Calculated properties

Crystal; Case; Method; Remark; Total in-plane IR intensity per cell (both components added) [km/mol]
alpha-cristobalite SiO2 (101) surface carrying 4.9 × 10¹⁴ single silanols/cm²; "band of the Si-O stretch of OH bonded to Si (mixed with the bend of OH bonded to Si; motion of the slab's own bonds; 8 modes per cell) at the reacting site after the step O-SiMe3* + AlCl3 → O-AlCl2* + SiMe3Cl (earlier: SiMe3(NMe2) binds at O-H and loses NMe2 as HNMe2), 1.6 nm² per periodic cell"; DFT-PBEsol; "not checked against measurements; the product may have lower forms; rough, from few k-points"; 810